Formula	Space group	System	Theory	Lowest Γ-point phonon frequency excluding acoustic modes (imaginary reported as negative) [cm-1]
Pt2Mo-type VNi₂	#71	under biaxial strain of -1.6% in the (001) plane	DFT-r2SCAN	199.8
Ba₂AgAuSb₂	#7	+1% strain along [100], no Poisson relaxation	DFT-r2SCAN	42.05
In6PSb5	C222	+4.5% shear strain between [100] and [010]	DFT-r2SCAN	40.20
ordered TiPtNiIn₀.₅Al₀.₅	#115	[001] axis strained uniaxially by +1%	DFT-PBEsol	68.99